Task: estimate the rev-vdW-DF2 result for the band of the C-H stretch of CH bonded to three C (the higher in wavenumber of 2 such; 3 modes per cell) at the reacting site after the step C-H* + Hf(NMe2)4 → C-Hf(NMe2)3* + HNMe2 on H-terminated diamond(111) (one H per surface C atom) (A$_{cell}$ = 0.9 nm²) (remark: the product may have lower forms).
Answer: mean harmonic wavenumber weighted by IR intensity 2931 cm-1